Computed values

compound & space group & case & functional & remark & highest Γ-point phonon frequency [cm⁻¹] \\
\hline
YLu2F3Br6 & C2/m & - & rVV10 & without LO-TO splitting & 508 \\
Sr2Cr2OSe2F2 & I4/mmm & under an applied pressure of 12 GPa & PET-OMat-S (machine-learned potential) & without LO-TO splitting & 552 \\
CoAgSn4 & P4/mmm & on the lattice of CoCuSn4 & DFT-HSE06 & without LO-TO splitting & 204 \\
LaInAl & P63/mmc & - & DFT-PBEsol & without LO-TO splitting & 271 \\